DFT results

AlB2 (space group P6/mmm) / r2SCAN meta-GGA (remark: not checked against measurements) / open-sheet share of the Fermi surface area: 72 % / contribution of closed electron sheets to the total Fermi surface area: 27 %
orthorhombic platinum monosilicide / r2SCAN meta-GGA (remark: not checked against measurements; the lattice has imaginary phonons at 295 K in one or more functionals) / open-sheet share of the Fermi surface area: 51 % / contribution of closed electron sheets to the total Fermi surface area: 49 %
CuNi2Ti (space group No. 59), axes labelled so that a is shorter than b / r2SCAN meta-GGA (remark: not checked against measurements) / open-sheet share of the Fermi surface area: 83 % / contribution of closed electron sheets to the total Fermi surface area: 11 % / S_h,closed/S_FS (area ratio, closed hole pockets to total Fermi surface): 6 %
Ni2LaSi (space group No. 166) / r2SCAN meta-GGA (remark: not checked against measurements) / open-sheet share of the Fermi surface area: 78 % / S_h,closed/S_FS (area ratio, closed hole pockets to total Fermi surface): 22 %